Computed values

r²SCAN with semicore states run on amorphous indium gallium oxide with an atomic In:Ga ratio of 1:5, O atom (bonded to 1 In and 2 Ga at 1.84 to 2.12 Å), defect-free, melt-quenched sample 8 (remark: such values missed their lab check; a learned potential made the glass) finished: ¹⁷O NMR quadrupolar coupling parameter C_Q = 5.01 MHz
HSE06 on r²SCAN geometries run on α-quartz SiO2(0001) with a geminal-silanol density of 9.7 nm⁻², plus 1.4 HF/nm², recoil ejection of H2O from the surface, centre-of-mass kick of H2O away from the surface along its normal, H2O not covalently bonded, H uppermost, 1.44 nm² cell, 0 K (remark: not checked against measurements) finished: frozen-fragment dissociation energy for loss of neutral H2O = 0.65 eV
r²SCAN on HSE06 geometries run on bixbyite In2O3, nitrogen-vacancy pair (N(O)–v(In)), charge +1, spin 1/2, on the In site with 6 O at a mean 2.19 Å, about C1 symmetry, nucleus: In with 5 O at 2.08 to 2.22 Å, 3.43 Å from the atom with the most spin (remark: this charge is never the stable one; the sign means little, as η is near 1) finished: C_Q(¹¹⁵In) = 137 MHz
RPBE ΔSCF on r²SCAN+rVV10 geometries run on bare Ta(110), Cl atom (bonded to 4 Ta of the surface; one of 2 alike) of the adsorbed product of the step TiCl3* → TiCl2* + Cl* (earlier: TiCl4 dissociates at its bond to Cl), coverage 0.81 per nm² (remark: its lab check passed, but had no case like this; may be in another magnetic state; the product may have lower forms) finished: Cl 2p3/2 binding energy (referenced to the Fermi level, calibrated to one measured line) = 199.90 eV
RPBE on r²SCAN geometries run on Nb4N3 [I4/mmm], interstitial Ga (remark: not checked against measurements) finished: Ga defect formation energy (reference: elemental bulk Ga) = 3.80 eV
r²SCAN ΔSCF on r²SCAN+rVV10 geometries run on θ-TaN(0001), with a full layer of NH in the places of the next N, Ta atom (in Cl3H2NTa; bonded to N and 3 Cl, and to N of the surface) of the adsorbed product of the step N-TaCl4* + NH2 → N-TaCl3(NH2)* + Cl (earlier: TaCl5 binds at N-H and loses Cl as HCl), coverage = 1.12/nm2 (remark: its lab check passed, but had no case like this; an idealized termination; the slab is probably too thin, so it may be 0.4 eV off; the product may have lower forms; less sure for a transition metal in a compound) finished: tantalum 4f7/2 core-electron binding energy shift (ΔCEBE) from the same level in the substrate = 1.17 eV, ΔBE_initial(Ta 4f7/2) vs. substrate peak = 1.54 eV, Ta 4f7/2 final-state shift vs. the substrate line = -0.37 eV
DD-PBE0 run on interstitial H in amorphous In-Hf-Zn oxide (In:Hf:Zn = 3:1:2), mean over samples (remark: a learned potential made the glass; the activation energy is too high, to judge by measurements on In-Ga-Zn oxides) finished: E_m (long-range, from the deepest site), q = +1 = 1.31 eV
r2SCAN run on amorphous In-Ga-Zn oxide (In:Ga:Zn = 1:4:1), O atom (neighbours Ga at 1.84 Å (which has 4 O), Ga at 1.88 Å (5 O), Zn at 1.94 Å (5 O); 2.48 Å from the defect) at interstitial H (charge -1; as H on metal; nearest metals Ga at 1.7 Å, Ga at 1.8 Å, Ga at 2.7 Å, Ga at 2.9 Å and Zn at 3.2 Å) (remark: not checked against measurements; a learned potential made the glass; usually not the lowest form at this charge; without the cell's charged background, about 0.2 eV higher per unit of positive charge; with the core hole its sign may differ) finished: initial-state oxygen 1s core-electron binding energy minus its mean value in the film without defects = -1.16 eV, initial-state contribution to the O 1s binding energy shift, referenced to the same atom with no defect present = -0.65 eV
HSE06 run on extra Ni atom on the surface of free-standing puckered monolayer GeSe (remark: the same atoms are lower as another defect; a hybrid suits the metal reservoir poorly; not checked against measurements) finished: formation energy of the neutral defect relative to bulk fcc Ni = 1.08 eV
HSE06 run on Si dangling bond (backed by three N) with the Si replaced by B, near the interface of Si3N4 on the polar faces of Al0.25Ga0.75N, depth 1.0 Å in a-Si3N4 from interface 2 with the N face (000-1) of Al0.25Ga0.75N (remark: one site in one model) finished: total spin magnetization in charge state 0 = 0.00 μB, length of the shortest bond formed by the B atom, with N, charge state 0 = 1.485 Å, q_IAO(B), charge state 0 = 0.45 e
HSE06 run on HfO2 [Pca21], F on O's site next to a vacancy of O, charge 0, spin 1/2, on the O site with 3 Hf at a mean 2.10 Å and the O site with 4 Hf at a mean 2.18 Å, about C1 symmetry, nucleus: Hf with 6 O at 2.03 to 2.23 Å, 3.35 Å from the atom with the most spin (remark: hardly checked against measurements for such a metal; the electron may be partly the host's own; the orbital term is left out, and may be large; the isotropic part lacks core polarization) finished: ¹⁷⁷Hf HFC principal value A_ii (lowest in magnitude) = 60.0 MHz, intermediate-magnitude principal value of the ¹⁷⁷Hf hyperfine tensor = 64.5 MHz, largest-magnitude principal value of the ¹⁷⁷Hf hyperfine tensor = 80.1 MHz
PBEsol on HSE06 geometries run on cubic BN [F-43m], beryllium-vacancy pair (Be(B)–v(N)), charge -1, spin 1/2, about Cs symmetry, nucleus: Be with 3 N at 1.67 to 1.70 Å, part of the defect, 2.48 Å from the atom with the most spin finished: A_iso(⁹Be) = 1.34 MHz, axial hyperfine constant (A∥ − a_iso)/2 of the ⁹Be nucleus = -0.89 MHz, ⁹Be nuclear quadrupolar coupling constant C_Q = 0.78 MHz, net spin within the atom's Voronoi cell = 0.039 electrons
HSE06 ΔSCF on r²SCAN+rVV10 geometries run on bare monoclinic ZrO2(-111), S atom (bonded to 6 F) of intact adsorbed SF6, coverage 0.75 per nm² (remark: its lab check passed, but had no case like this; less sure, as electrons probably drifted into a level that the hole pulls down; functionals disagree widely) finished: E_B(S 2p3/2) (adsorbate-free surface E_vac = 0, calibrated to one experimental line) = 179.38 eV
PBE0-D3(BJ) on r²SCAN+rVV10 geometries run on amorphous GeS2, one CH4 molecule, at one cell's bottleneck, centred 2.02 Å from the nearest atom of the undisturbed glass, closest contact H to S 2.69 Å (remark: not checked against measurements; a learned potential made the glass; the top is approximate, as no saddle converged) finished: energy barrier for permeation from the gas phase to the highest saddle point on the most favourable path through the glass = 0.38 eV, diffusion barrier (highest point on the lowest-barrier path through the glass, relative to the lowest-energy site) = 0.59 eV
HSE06 ΔSCF run on amorphous Al2O3/amorphous InGaZn4O7 heterostructure, O atom (bonded to 1 O at 1.45 Å, 1 Zn at 2.06 Å and 2 In at 2.24 to 2.27 Å; 3.5 Å from the defect's centre; 5.2 Å into the amorphous InGaZn4O7 from the interface) at interstitial O (charge 0; 2.5 Å into the amorphous InGaZn4O7 from the interface) in a stack (remark: atoms' shifts narrowly missed their lab check; one small model of the interface; includes a wider rearrangement of the stack; atoms move off their sites) finished: ΔE_B(O 1s) referenced to the average line position inside the a-InGaZn4O7 layer without the defect = 2.47 eV
PBEsol on HSE06 geometries run on HfZrO4 [Pc], W on Hf's site next to Y on Hf's site, polar orthorhombic phase, Hf and Zr in alternate (001) planes, charge -1, spin 1, about C1 symmetry, nucleus: W with 7 O at 2.03 to 2.29 Å, part of the defect and with the most spin finished: net spin within the atom's Voronoi cell = 1.375 electrons
ωB97M-V/SMD//B3LYP-D4 run on breaking of the Si–O bond by an aqueous H2F3⁻ ion in a Si(NH2)2(OH)-OSiH3 cluster representing silicon oxynitride, associative attack at 1 molar etchant, with 3 more water molecules included explicitly (remark: this method missed its lab check; probably overstates the barrier, as another protonated group would leave first) finished: activation free energy at 25 °C (largest rise from the reactants or any earlier minimum) = 96.4 kJ mol⁻¹, log₁₀(k_TST/s⁻¹) per bond (25 °C, [etchant] = 1 M) = -4.1
r²SCAN+rVV10 run on β-Si3N4(0001) with 6.0 NH2 and 6.0 NH per nm², band of the rock of NH2 bonded to Si (mixed with the Si-N stretch of NH2 bonded to Si; one mode per cell) at the reacting site after the step N-MoCl4* + NH3 → N-MoCl3(NH2)* + HCl (earlier: MoCl5 binds at N-H and loses Cl as HCl; one surface proton had also moved), 1.5 nm² cell (remark: such values missed their lab check in r2SCAN+rVV10; the product may have lower forms) finished: harm. freq. = 891 cm^-1
r2SCAN run on monoclinic ordered Sc0.125Al0.875N [Cm], cadmium substituting for scandium (Cd(Sc)), atomically ordered alloy finished: cadmium Bader net charge at a total defect charge of -1 = 0.94 e
r2SCAN run on a-InGaZnO (In:Ga:Zn = 5:1:3), In atom (bonded to 5 O and 1 H; to 6 O without the defect; 2.08 Å from the defect) at an O vacancy holding two H (charge +2; as one H on metal and a hydroxyl; the missing O was bonded to 2 In, 1 Ga and 1 Zn; nearest metals In at 2.2 Å, Zn at 2.2 Å, In at 2.3 Å, Ga at 2.3 Å and In at 3.4 Å) (remark: not checked against measurements; a learned potential made the glass; without the cell's charged background, about 0.2 eV higher per unit of positive charge; with the core hole its sign may differ) finished: initial-state indium 1s core-electron binding energy minus its mean value in the film without defects = 0.03 eV, initial-state contribution to the In 1s binding energy shift, referenced to the same atom with no defect present = 0.36 eV
rev-vdW-DF2 run on Ni(CH3NC(CH3)NCH2) adsorbed on Al-terminated Ni2Al3(10-11) finished: net atoms-in-molecules (AIM) charge of the adsorbate = -3.12 e, work function shift on adsorption at 1 adsorbate per 1.21 nm² = -0.54 eV, highest harmonic vibrational frequency of the adsorbate = 3049 cm^-1
LAK with a full core hole on r²SCAN geometries run on amorphous In-Zn oxide (In:Zn = 2:1), O atom (neighbours Zn at 1.91 Å (which has 5 O), Zn at 1.92 Å (4 O), In at 2.24 Å (4 O); 3.1 Å from the defect) at an O vacancy (charge 0; the missing O was bonded to 3 In; nearest metals In at 1.3 Å, In at 1.7 Å, In at 3.4 Å, Zn at 3.5 Å and In at 3.5 Å), 1 eV broadening, energy scale calibrated to ZnO's measured peak (remark: not checked against measurements; a learned potential made the glass; the structure isn't a minimum in HSE06; it may ionize in a larger cell; includes a lasting rearrangement of the glass) finished: absolute height of the 1st of 3 peaks in the oxygen K-edge absorption spectrum = 0.72 Mb, σ_peak (O K-edge, 2nd of 3 peaks) = 0.90 Mb, O K-edge XANES peak cross-section (peak 3 of 3) = 0.61 Mb
HSE06 run on ZnTe, nickel substituting for zinc (Ni(Zn)), most stable geometry for each charge state (remark: not checked against measurements) finished: charge-state transition level (0/−1) referenced to the VBM = 1.03 eV, dε(0/-1)/dP, referenced to the VBM = -29 meV/GPa, d(E_C − E_T)/dp, 0/-1 level = 138 meV/GPa
CCSD(T)//ωB97X-D3(BJ) run on the gas-phase dissociation MoCl4(OMe) → MoCl4 + OCH3 (remark: not checked against measurements; some of this molecule's thresholds have a large triples correction) finished: bond dissociation energy (BDE) at 0 K = 2.42 eV
harmonic transition-state theory on r²SCAN+rVV10//rev-vdW-DF2 run on the reaction AlI3* → AlI2* + I* on Al-terminated θ-CuAl2(001) precovered with 15.7 Al per nm², 1.46 nm² cell (remark: the same calculation in rev-vdW-DF2 missed its lab check on clean surfaces' barriers; may be too fast, as any rise to the separated fragments isn't counted) finished: log10 of the reactive sticking coefficient at 300 °C = 0.0
HSE06//r²SCAN+rVV10 run on 4H-SiC(000-1), with one H on each top C atom, after adsorbing 2.0 O per nm², reaction H2O(g) → O(surface) + H2(g), 0.98 nm² cell (remark: r2SCAN+rVV10 missed its lab check on metals; a rebuilt layer, which a real surface needn't reach; on the hexagonally stacked one of this polytype's two terraces) finished: mean ΔE_rxn from zero up to this coverage = 0.65 eV
LDA run on Dy-doped zinc-blende AlN (25% of cations replaced), stress-free, Al36Dy12N48 SQS supercell, one configuration (remark: the same calculation in HSE06 missed its lab check; 4f levels left out) finished: theoretical band gap E_g (counting any defect levels) = 2.7 eV
RPBE run on a Si dangling bond (backed by two O and one Si) near the interface of SiO2 on Si(110), 1.4 Å into the amorphous SiO2 from interface 1, total charge 0, reaction: Si-H + HCl → Si-Cl + H2 (remark: one path at one site in one model; not checked against measurements) finished: initial state (IS) energy with the noninteracting neutral passivated defect and HCl gas molecule as the reference = 1.10 eV, transition-state energy E_TS referenced to the isolated neutral passivated dangling bond and HCl(g) = 2.37 eV, ΔE(∞), reactants and products each at infinite separation = 0.12 eV
rev-vdW-DF2 run on uncoated rutile-phase GeO2(110), ordered monolayer of the sulfonic acid C10H5F17O3S (R-SO3H → RSO3* + H*, R = 1H,1H,2H,2H-perfluorodecyl, H* on a surface anion), 2.24 molecules/nm², 2 per cell (remark: this kind of calculation missed its lab check; sensitive to the slab's thickness; such tilts were far too large) finished: average angle between the molecular tails and the surface normal = 53 °
rev-vdW-DF2 run on NiCl adsorbed on Ni/Si-terminated NiSi(111) precovered with 2.6 Si per nm², 1.16 nm² cell (remark: this method missed its lab check on clean surfaces) finished: formation energy referenced to solid Ni and gas-phase HCl and H2 = -1.55 eV, shift in adsorption energy vs. the clean surface (positive if weaker) = 0.35 eV
RPBE ΔSCF on r²SCAN+rVV10 geometries run on pristine C54 TiSi2(001), N atom (bonded to 2 C and Hf, and to Ti of the surface; one of 2 alike) of intact adsorbed Hf(NEtMe)4, coverage = 0.64/nm2 (remark: its lab check passed, but had no case like this; the thin slab distorts; the surface is metastable, as it has a lower form) finished: N 1s binding energy (referenced to the Fermi level, calibrated to one measured line) = 398.29 eV
LAK on r²SCAN geometries run on a-InGaZnO (In:Ga:Zn = 2:1:2), In atom (bonded to 6 O; 2.57 Å from the defect) at interstitial H (charge -1; as a hydroxyl; nearest metals In at 2.6 Å, In at 2.6 Å, Zn at 2.8 Å, In at 2.9 Å and Zn at 3.1 Å) (remark: such values missed their lab check, which had only other elements; a learned potential made the glass; it may ionize in a larger cell; metals trap two of the electrons, and in HSE06 such forms are almost never as stable as charge +1) finished: C_Q(¹¹⁵In) = -194 MHz